Computed values

* a-InGaZnO (In:Ga:Zn = 1:3:6), Zn atom (bonded to 4 O at 1.90 to 2.04 Å) (the lower in coupling of 2 such), defect-free, quenched sample 1: r2SCAN meta-GGA (remark: such values missed their lab check; a learned potential made the glass) ⁶⁷Zn NQCC (C_Q) 23.8 MHz, η (EFG) 0.64
* amorphous SiO₂ with 4.1 OH/nm², reaction OH* + BuSH → SBu* + H2O (BuSH = butanethiol), 1.45 nm² cell, gas at 10 Pa: transition-state theory on rev-vdW-DF2//r2SCAN+rVV10 (remark: this method missed its lab check on sticking probabilities; one patch of a glass that a learned potential made; the slab has a lower form) activation energy of the reaction from the adsorbed state, from the local Arrhenius slope at 250 °C 1.50 eV, log10[k(250 °C)/s⁻¹] for the adsorbed precursor state reacting -2.5, log10(k_−1/s⁻¹) for the reverse step at 250 °C 9.8, log10 of the fraction of impinging molecules that react at 250 °C -12.5